Computed values

Crystal & Symmetry & System & Functional & Remark & Result \\
\hline
CoPd$_{4}$RuSi$_{3}$ & #38 & - & N12 & - & volume 13.4 Å³/atom \\
VSn$_{2}$S$_{4}$Te$_{2}$ & #8 & - & PBEsol+DMFT & - & largest lasting moment of a d shell in the paramagnet 0.603 μB; largest instantaneous moment of a d shell 1.882 μB; mass enhancement of the quasiparticles 1.380 \\
InHf$_{2}$Te$_{4}$ & #10 & - & MACE-MPA-0 (machine-learned potential) & - & formation energy -0.71 eV/atom \\
Ti$_{2}$TaPb$_{3}$O$_{9}$ & #164 & - & vdW-DF & - & density of states within about 0.4 eV of the Fermi level 0.252 states/eV per atom \\
Co$_{6}$FeNi & #65 & - & PBEsol & - & longitudinal speed of sound in a polycrystal 6.366 km/s; transverse speed of sound in a polycrystal 3.408 km/s; elastic Debye temperature 517.3 K \\
SnNiRe & #216 & fixed MnNiSn cell & PBEsol+DMFT & - & largest lasting moment of a d shell in the paramagnet 0.116 μB; largest instantaneous moment of a d shell 1.018 μB; mass enhancement of the quasiparticles 1.079 \\
NaAlSe2 & I4/mcm & - & PBEsol+D3(BJ) & doubtful: it includes the strain energy of another functional's geometry & formation energy -1.00 eV/atom \\
Mg2HgCdTe4 & P3m1 & - & PBEsol & - & formation energy -0.53 eV/atom \\